Crystal & Space group & System & Method & Result \\
\hline
RbLiCdS$_2$ (010) & C2/m & d$_{slab}$ = 6.3 Å & r2SCAN & conduction band minimum below the vacuum level 2.95 eV \\
MgZr6Bi2 & P31m & neutral Mg-on-Zr antisite (12-fold site), 27-atom cell & r2SCAN & mean radial shift ⟨Δr⟩ of the defect's first neighbours (negative if inward) 0.011 angstrom; displacement d$_{max}$ of the most displaced host atom 0.209 angstrom \\
NpOs$_2$Si$_2$ & I4/mmm & Cu$_{Os}$, site fraction 1/10 & PBEsol & a 4.081 angstrom; lattice parameter c 9.694 angstrom; average distance from the impurity site to the 4 nearest atoms 2.383 angstrom; relative change in volume per atom -0.595 % \\
Co$_3$Ni$_4$ & I4/mmm & - & PET-OMat-S (machine-learned potential) & K$_0$ 187 GPa \\
CoPt$_2$Cu & I4/mmm & - & v2-sregTM & average DOS within approximately ±0.2 eV of the Fermi level 0.805 states/eV per atom; average v$_F$ 3.898 10⁵ m/s; spin polarisation near the Fermi level -41.92 %; maximum spin magnetic moment on a single atom 1.996 μ_B \\
Mg$_3$Sc$_4$Ru & P4/mmm & - & PBEsol & average DOS within approximately ±0.2 eV of the Fermi level 0.801 states/eV per atom; Voigt–Reuss–Hill shear modulus 34.42 GPa; isotropic Young's modulus in the Voigt–Reuss–Hill (VRH) scheme 86.95 GPa; C$_{11}$ 135.0 GPa; C$_{12}$ 24.93 GPa; C$_{13}$ 47.84 GPa \\
Ti3Al & P63/mmc & Pb substituting for Ti, 16.7% Pb & HSE06 & calculated energy separation between the highest filled and lowest empty states 0.000 eV \\
Y$_2$TaPt$_4$Ge$_3$ & C222 & Bi$_{Ge}$ (5-fold site), site fraction 1/9 & r2SCAN & average DOS within approximately ±0.4 eV of the Fermi level 0.494 states/eV per atom \\